Simulation summary

Within DD-r²SCAN, the Si-vacancy pair (Si$_{Hf}$–V$_{O}$) in monoclinic hafnium oxide (space group P2$_{1}$/c) (on the O site with 3 Hf neighbours at a mean 2.08 Å, net spin 0 μB at charge +2 and 1 μB at charge +1) (remark: one charge is never the lowest (negative U)) is found to have a (+2/+1) thermodynamic transition level above the valence band edge of 4.70 eV and a (+2/+1) thermodynamic transition level below the conduction band edge of 1.88 eV. The As-Si pair (As$_{Si}$–Si$_{i}$) in c-silicon (net spin 1 μB at charge +2 and 0 μB at charge +1, in a metastable form at charge +1) was studied in r2SCAN (remark: one charge is never the lowest (negative U); it has rearranged away from the named sites; the pair isn't bound at some charges; this method missed its lab check), where its (+2/+1) thermodynamic transition level above the valence band edge equals 0.13 eV and its (+2/+1) thermodynamic transition level below the conduction band edge equals 0.64 eV.